DFT results

r2SCAN-D4//ωB97X-D3(BJ) gives the gas-phase ion-pair formation e⁻ + S2F2 → SF⁺ + SF⁻ + e⁻ (parent molecule: disulfur difluoride) (remark: not checked against measurements) a 0 K thermochemical threshold energy of 11.43 eV.

LAK + Boltzmann transport predicts that thin melt-quenched TiN liner on MnP-type RhSi(010) (layer of 44 atoms per nm², mean of 2 samples, 142 Å² surface cell) (remark: the same calculation in r2SCAN missed its lab check on pure metals; a learned potential made the layer; so thin a layer can crystallize, which makes the result depend on the cell) has a complement of the specularity parameter, 1 - p (0 for specular scattering) of 0.795, a surface-scattering contribution to the resistivity–thickness product per surface, thick-film limit, averaged over current directions of 161.26 μΩ cm nm, a thickness-normalized surface resistivity contribution, Δρ·t per surface, thick film, [100] current direction of 289.07 μΩ cm nm and a thickness-normalized surface resistivity contribution, Δρ·t per surface, thick film, [001] current direction of 34.20 μΩ cm nm.